compound, space group, functional, result
Y3MgFe, C2/m, DFT-r2SCAN, average volume per atom 27.3 Å³/atom
C7H7Cl5Ru, P-1, r2SCAN+rVV10, effective hole mass along a direction 17° from the a axis 5.4 m_0; effective hole mass 11° away from the [10−1] direction 8.4 m_0
La3Au4Zn2, C2/m, DFT-r2SCAN, 3d orbital population per Zn atom (occupied states) 10; E_F-referenced center of mass of the occupied Zn 3d partial DOS -7.49 eV
Ti4Ru5Al, P4/mmm, DFT-r2SCAN, L* 81; a* value -1; color parameter b* -3; CIELAB chroma C* 3
CuSc5Se8, F-43m, DFT-r2SCAN, first-order pressure coefficient of the electronic gap -11.9 meV/GPa; calculated bandgap volume deformation potential α_V 0.79 eV; calculated V(∂E_g^dir/∂V) 0.79 eV; bulk modulus B 66.9 GPa
RuZn2Al, Immm, DFT-r2SCAN, average volume per atom 13.5 Å³/atom
Ti4TaBi, P-1, DFT-r2SCAN, "Drude plasma frequency 2.03 eV; rms Fermi velocity ⟨v_F²⟩^(1/2) 2.11 ×10⁵ m/s; product of resistivity and mean free path 27.4 ×10⁻¹⁶ Ω m²; minimum unscreened plasma frequency 1.73 eV; ω_p,max 2.38 eV; ρλ along the most favorable axis 20.7 ×10⁻¹⁶ Ω m²"
HfAuSi, Cmcm, DFT-r2SCAN, average volume per atom 17.1 Å³/atom
Sr2Ag3In4Sn, P-4m2, DFT-r2SCAN, Sr 4d partial density of states at the Fermi level per eV per Sr atom 0.40; Ag 4d partial density of states at the Fermi level per eV per Ag atom 0.056; In 5s partial density of states at the Fermi level per eV per In atom 0.050; In 5p partial density of states at the Fermi level per eV per In atom 0.50; Sn 5s partial density of states at the Fermi level per eV per Sn atom 0.041; Sn 5p partial density of states at the Fermi level per eV per Sn atom 0.25
Sr2Mg4Zn3Al, P-4m2, DFT-r2SCAN, average QTAIM charge of Sr 1.32 e; average QTAIM charge of Mg 1.20 e; average QTAIM charge of Zn -1.98 e; average QTAIM charge of Al -1.50 e
Mn2Pd8P, Immm, DFT-r2SCAN, ρλ along the worst axis 32.9 ×10⁻¹⁶ Ω m²
PbLaCoSbO6, Pc, r2SCAN+U, energy above the convex hull 13 meV per atom; D_calc 7.96 g/cm3; heat of formation with spin-orbit effects included -2.075 eV atom⁻¹
La4Al3O10, I4/mmm, DFT-r2SCAN, L* 39; a* value 1; color parameter b* -5; CIELAB chroma C* 6
potassium cyanide (KCN), Cc, DFT-r2SCAN, ⟨V_Bader⟩(K) 21.9 Å^3; ⟨V_Bader⟩(C) 19.7 Å^3; ⟨V_Bader⟩(N) 24.8 Å^3
La2AgAu3Zn4, P-4m2, DFT-r2SCAN, density of states at the Fermi level with spin-orbit coupling 0.62 per eV per atom
Ba2Pt6CuSi, R-3m, DFT-r2SCAN, magnitude of the Cu quadrupole coupling constant 38.5 MHz; highest-frequency Cu NQR line 19.2 MHz; main component V_zz of the EFG tensor at Si -4.73 ×10²¹ V/m²; Si-site field-gradient asymmetry parameter 0.00